First-principles data

Compound; Symmetry; System; Method; Remark; Electron spin dipole-dipole part of the fine-structure parameter D [MHz]; Spin-spin ZFS parameter abs(ESS) [MHz]
alpha-quartz GeO2; P3121; Al on Ge's site next to N on O's site, charge 0, spin 1, about C1 symmetry; HSE06; "such values missed their lab check; not corrected for spin contamination; values under 150 MHz may be the supercell's"; 51463; 120